According to LDA, Mg2TiSn3O10 in Cm (+2.25% biaxial strain in the (001) plane) has a cell parameter a of 10.36 Å, a unit-cell parameter b of 3.953 Å, a c of 9.952 Å, a crystallographic density D_x of 4.994 g/cm³, an average nearest-neighbor distance of 1.988 Å and a minimum first-shell coordination distance d_min of O of 1.851 Å.
According to r²SCAN, GeBi2SeTe3 in Imm2 has a volume of 33 Å³/atom.
According to GGA-PBE, CeNiSi2 in Cmcm (-2% biaxial strain in the (001) plane) has a volume of 17 Å³/atom.
At the r²SCAN level, InGaAl2Sb4 in Pmm2 (remark: doubtful) shows a static ε_r of 14.
According to WC, MnPtCoPd in P4mm (remark: not the ground state) has a calculated energy gap of 0.0 eV.
At the PET-OMat-S (machine-learned potential) level, Ta2Hf3Si in P63/mmc shows a bulk modulus of 133 GPa.
At the HSE06 level, a sheet of GeSnSe4 (on the lattice of HfSnSe4) shows a calculated energy gap of 0.8 eV.
At the GGA-PBE level, Al3N2P in Imm2 shows a volume of 13 Å³/atom.
According to LDA, wurtzite CdS (+2.4% biaxial strain in the (0001) plane) has a strain energy of 8.499 meV/atom and a mean in-plane normal stress in the tension-positive convention of 2.403 GPa.
According to PET-OMAD-S+D3(BJ) (machine-learned potential), WMo3S6Te2 in Imm2 has a G_Hill of 46.10 GPa, an E_VRH of 114.1 GPa and a Poisson's ratio (Voigt–Reuss–Hill average) of 0.238.
At the GGA-PBEsol level, NbZrN2 in P3m1 (+2.25% shear strain between [0001] and [1-100]) shows an average nearest-neighbor distance of 2.034 Å, a minimum first-shell coordination distance d_min of N of 1.987 Å and a maximum first-shell N–neighbour separation r_max of 2.136 Å.
At the PBE+D3(BJ) level, Sb2Te3 in R-3m shows a total-energy difference E − E_C2/m of -48.73 meV/atom.
According to r²SCAN, GaGe2SbTe5 in P3m1 (remark: doubtful: it includes the strain energy of another functional's geometry) has a ΔE_f of -0.1 eV atom⁻¹.
At the PET-OMat-S (machine-learned potential) level, Fe3Co10Pt in P3m1 (+1% biaxial strain in the (0001) plane) shows a volume of 12 Å³/atom.
At the GLLB-SC level, a 2D sheet of W3S4Se2 (-1.2% biaxial strain in its plane) shows a CBM effective mass of 0.33 m_0.
According to MACE-MPA-0 (machine-learned potential), MgCdSSe in P3m1 (remark: without LO-TO splitting) has an ω_max(Γ) of 278 1/cm.